First-principles data

When Zr4NiAg (P4/mcc) is calculated with EAM (force field), the min. optical phonon freq. at Γ (imag. as negative) is 69.82 1/cm.

When a v_S (q = 0) center (site 4 of 4) in ordered Hg0.125Zn0.875S0.5Te0.5 (P3m1) (48-atom supercell) is calculated with DFT-PBEsol, the calculated energy separation between the highest filled and lowest empty states is 0.000 eV.

We ran SCAN+rVV10 on a neutral N vacancy (site 2 of 4) in Ga3AlN2Sb2 (P1) (32-atom cell, from the pure elements) (remark: doubtful: it includes the strain energy of another functional's geometry) and found that its defect formation enthalpy ΔHf is 1.80 eV.

We ran SOGGA on a (100) slab of FeCo4Ge (thickness ≈ 15 Å, indices referred to the ordered cell) and found that its E_vac − EF is 4.34 eV.

We ran MACE-MPA-0 (machine-learned potential) on a Cl_O center in cubic BaNbO3 (on 1 of 24 sublattice sites) and found that its substitutional energy is 4.18 eV.

We ran PET-MAD-S 1.6 (machine-learned potential) on Sc8Sn2SeS5 (Immm) and found that its shear modulus (VRH average) is 45.47 GPa, its Hill Young's modulus EH is 114.4 GPa, its frequency of the highest optical mode at Γ in the computed cell is 301.9 1/cm, its energy of mixing ΔE_mix (reference states: Sc4SnSe3 and Sc4SnS3, both in space group Cmmm) is 15.20 meV/atom, its polycrystalline Poisson's ratio ν (Hill average) is 0.258 and its longitudinal sound speed in the polycrystalline material is 5.670 km s⁻¹.

We ran r2SCAN+D3(BJ)-ATM on a neutral Br vacancy in PdSe6Br2 (P-1) (27-atom cell, from the pure elements) and found that its defect formation enthalpy ΔHf is 2.28 eV.

We ran DFT (r2SCAN) on the (10-10) surface of GdPt2In (P63/mmc) (3.9 Å film) and found that its N(E) within ~0.2 eV of EF is 0.546 states/eV per atom and its largest on-site spin moment is 6.857 μB.